Simulation summary

Q: What does transition-state theory on rev-vdW-DF2//r2SCAN+rVV10 give for the reaction O-H* + Mo(NMe2)4 → O-Mo(NMe2)3* + HNMe2 (Mo(NMe2)4 = tetrakis(dimethylamido)molybdenum) on a-HfO2 (6.7 OH/nm²) (supercell area 1.19 nm², p_gas = 10 Pa) (remark: this method missed its lab check on sticking probabilities; a spin crossing wasn't calculated; a structure isn't fully relaxed; its electronic state is in doubt; one patch of a glass that a learned potential made; the path was followed in a higher electronic state)?
A: The Arrhenius activation energy of the reaction from the adsorbed state (250 °C) is 0.09 eV and the log10 of the rate constant of the reaction from the adsorbed state in s⁻¹ (250 °C) is 12.3.

Q: What does transition-state theory on r2SCAN+rVV10 give for the reaction O-H* + GaCl3 → O-GaCl2* + HCl at a full inhibitor layer of (dimethylamino)trimethylsilane (bound by SiMe3(NMe2) + H* → SiC3H9* + C2H7N; 2.8 per nm²), less one molecule per cell, on a-SiO2 (4.1 OH/nm²) (supercell area 1.45 nm², p_gas = 10 Pa) (remark: not checked against measurements; one patch of a glass that a learned potential made; the slab has a lower form; with estimated vibrations)?
A: The Arrhenius activation energy of the reaction from the adsorbed state (250 °C) is 0.80 eV, the log10 of the prefactor of the reaction from the adsorbed state in s⁻¹ (250 °C) is 13.1, the log10 of the rate constant of the reaction from the adsorbed state in s⁻¹ (250 °C) is 5.4, the log10 of the reverse rate constant in s⁻¹ (250 °C) is 9.6, the Arrhenius activation energy of desorption of the gaseous product (250 °C) is 0.38 eV and the log10 of the prefactor of desorption of the gaseous product in s⁻¹ (250 °C) is 15.5.

Q: What does transition-state theory on r2SCAN+rVV10 give for the reaction [C8H17S]* + Ru(tmm)(CO)3 → [C8H17S]Ru(tmm)(CO)2* + CO (Ru(tmm)(CO)3 = tricarbonyl(trimethylenemethane)ruthenium) at a full inhibitor layer of 1-octanethiol (bound by OctSH → C8H17S* + ½ H2; 5.6 per nm²), less one molecule per cell, on bare TiN(100) (1.78 nm² cell, gas at 10 Pa) (remark: not checked against measurements; from a constrained structure, not a true saddle; its electronic state is in doubt; the reference layer relaxed to a lower form; with estimated vibrations)?
A: The Arrhenius activation energy of the reaction from the adsorbed state (250 °C) is 3.22 eV, the log10 of the prefactor of the reaction from the adsorbed state in s⁻¹ (250 °C) is 11.3 and the log10 of the rate constant of the reaction from the adsorbed state in s⁻¹ (250 °C) is -19.7.